Computed values

Formula  Case  Method  WBI(V–F)  V–OH2 Wiberg bond index
aqueous [VF4(H2O)2]⁻  octahedral, triplet  ωB97M-V/SMD//B3LYP-D4 with no outer waters  0.51  0.22